First-principles data

Within r²SCAN ΔSCF on r²SCAN+rVV10 geometries, a surface Hf atom (bonded to 6 O, and to N of the adsorbate; 3.0 Å below the adsorbate-free surface's top heavy atom) beside reacted Hf(NMe2)4 (turned into C8H25HfN4 (with H from the slab, on Hf and O)) on a-HfO2 functionalized with OH at 6.7 groups/nm² (0.84 nm⁻² coverage) (remark: its lab check passed, but had no case like this; one small patch, and a learned potential made the glass; other products may be lower; less sure for a transition metal in a compound) is found to have a core-level Hf 4f7/2 binding-energy shift (relative to the substrate's own line) of 0.47 eV, an initial-state part of the Hf 4f7/2 shift (relative to the substrate's own line) of 0.52 eV and a final-state (screening) part of the Hf 4f7/2 shift (relative to the substrate's own line) of -0.05 eV.

A Hf atom (bonded to 4 O, and to 2 O of the surface) of intact adsorbed Hf(OMe)4 on hydroxylated α-cristobalite SiO2(101) (single silanols, 4.9 OH/nm²) (0.61 nm⁻² coverage) was studied in PBEsol ΔSCF on r²SCAN+rVV10 geometries (remark: not checked against measurements; less sure for a transition metal in a compound), where its core-level Hf 4f7/2 binding-energy shift (relative to Hf bonded to 4 O in gaseous Hf(OMe)4) equals 0.14 eV.